{"compound": "anticotunnite dimagnesium silicide", "system": "Ca-for-Mg substitution (13-fold site), on 1 of 32 sublattice sites", "method": "HSE", "DOS near EF (about ±0.4 eV) [states/eV per atom]": 0.130}